* rubidium iridium oxide (Rb4IrO4) (space group No. 87), (100) facet, thickness t = 8.2 Å: r²SCAN+D3(BJ)-ATM (remark: not the ground state) EA 1.1 eV
* monoclinic AlNbO4 (space group C2/m), (110) surface, 3.6 Å film: DFT (r2SCAN) EA 3.4 eV
* HfSn2GeO8 (space group No. 71), (001) facet, thickness t = 10.0 Å: LAK EA 5.6 eV
* orthorhombic calcium stannate, (100) facet, thickness t = 5.7 Å: N12 EA 3.3 eV
* Ge2PtSe2Te2 (space group No. 12), free-standing 2D crystal, layer number N = 1: rVV10 EA 5.0 eV
* sodium samarium bromide (Na3SmBr6) (space group No. 148), (11-20) facet, thickness t = 3.7 Å: PBEsol+SOC EA 5.9 eV
* BaHfS3 (space group Pnma), (001) surface, 13.8 Å film: hybrid DFT (HSE06) EA 4.4 eV
* Al6AsSb5 (space group C2), (100) surface, 12.9 Å film: DFT (LDA) EA 4.4 eV
* Ba2CaS3 (space group Immm), (100) surface, 8.6 Å film: DFT (r2SCAN) EA 1.5 eV
* silver sulfide (Ag2S3) (space group No. 43), (100) facet, thickness t = 15.0 Å: DFT (LDA) EA 4.7 eV
* Mg6SSe5 (space group No. 12), (010) facet, thickness t = 5.7 Å: DFT (r2SCAN) EA 4.0 eV
* Sn4GeSe5 (space group I4), (100) surface, 13.9 Å film: DFT-PBEsol EA 4.0 eV